Calculated properties

| compound | system | theory | remark | result |
|---|---|---|---|---|
| atomic H adsorbed on Si-terminated TaSi2(10-12) precovered with 15.7 Si per nm² | 1.53 nm² cell | rev-vdW-DF2 | the layer has a lower arrangement that the search missed; the layer is metastable | shortest bond from adsorbate H to surface Si 1.50 Å |
| atom of hydrogen bound to the silicon-terminated (10-12) face of NbSi2 already covered with 13.7 fluorine atoms per square nanometer | supercell area of 1.53 nm² | rev-vdW-DF2 | the surface itself rearranges; may include a further rebuilding of the surface | shortest bond from adsorbate H to surface Si 1.57 Å; shortest bond from adsorbate H to surface Nb 1.94 Å |